DFT results

Formula, Symmetry, System, Method, Remark, Formation energy [eV per atom]
tetragonal Rh6CrY, P4/mmm, -, N12, doubtful: it includes the strain energy of another functional's geometry, -0.27
orthorhombic Sn2Pb5Se7, Immm, Immm order with 43% unlike pairs, r²SCAN, -, -0.60
monoclinic Al3Cu2CoNbScLi, Pm, -, BEEF-vdW, -, -0.24
monoclinic AuAgB2O4, C2, -, r2SCAN+rVV10, doubtful: it includes the strain energy of another functional's geometry, -1.56
Co2AgCu3, P4/mmm, -, PET-OMat-S (machine-learned potential), -, 0.20
tetragonal PdOsSc2, P4/mmm, -, GGA-PBEsol, -, -0.71
ScIn2GaN4, Cmmm, -, SevenNet-l3i5 (machine-learned potential), -, -0.29
orthorhombic Ga2Ba3Ge2, Immm, -, PET-OMat-S (machine-learned potential), -, -0.55